Computed values

Task: estimate the hybrid DFT (HSE06) result for CsPb2Nb3O10 (cesium lead niobium oxide) (space group P4/mmm, tetragonal).
Answer: heat of formation -2.32 eV/atom

Q: What does rev-vdW-DF2 give for IrI4F2 (space group I4/mmm, tetragonal)?
A: The heat of formation is -0.60 eV/atom.

Task: estimate the DFT (r2SCAN) result for Nb2V3Ga (space group P63/mmc).
Answer: heat of formation -0.19 eV/atom

Task: estimate the r2SCAN+D3 result for BeCH4Cl2 (space group Ama2, orthorhombic).
Answer: heat of formation -0.78 eV/atom